At the r²SCAN level, tetragonal Ba3 Rh4 Sn4 [I4̄2m] shows a unit-cell parameter a of 8.263 angstrom and a unit-cell parameter c of 8.258 angstrom.

At the PET-MAD-S 1.6+D3(BJ) (machine-learned potential) level, the (11-20) surface of CdInAsS [R3m] (10.6 Å film) shows a surface energy σ of 0.62 J m-2.

According to LDA, cubic ordered Al₀.₇₅Ga₀.₂₅Sb [P4̄3m] has a compression modulus of 57 GPa.

According to LDA+U, orthorhombic Mg3 O7 Zn4 [Imm2] has a theoretical maximum bandgap in the neighbourhood of the Fermi energy of 2.272 eV and a theoretical occupied-unoccupied gap of 2.272 eV.

According to r²SCAN, a neutral Pd-on-Mg antisite in MgTi2Pd9 [P4/mmm] (48-atom cell, from the pure elements) (remark: doubtful) has an E_f of 1.95 eV.

At the MVS level, the (11-20) surface of La4AuAg2Ga [R-3m] (7.9 Å film) shows a DOS within ~0.2 eV of EF of 1.029 states/eV per atom.

According to vdW-DF-cx, Ba2Ir2SO3 [Pm] has a V/N of 18.7 Å³/atom.

At the PET-MAD-S 1.6 (machine-learned potential) level, orthorhombic Ca1 Mg2 Rh1 [Pnma] shows an arithmetic mean of the Voigt and Reuss shear moduli of 25.82 GPa, a VRH-averaged elastic modulus E of 66.74 GPa, a νH of 0.292, a polycrystalline longitudinal sound velocity of 4.897 km s⁻¹, a polycrystalline shear wave velocity of 2.652 km s⁻¹ and a Debye temperature from elastic constants of 316.0 K.